DFT results

An inhibitor layer of butanethiol (bound by BuSH + OH* → C4H9S* + H2O) on hydroxylated monoclinic ZrO2(-111) facet bearing 4.5 bridging OH groups per square nanometer (supercell area 1.33 nm², surface density 0.8 molecules per nm²) was studied in r2SCAN+rVV10, where its mean S–Zr bond distance between adsorbate and surface equals 2.75 Å, its mean Bader charge of the largest adsorbed fragment of a molecule equals -0.62 e and its change in the surface-normal dipole moment per cell compared with the uninhibited surface, positive if its positive end is on the vacuum side equals -0.03 e Å.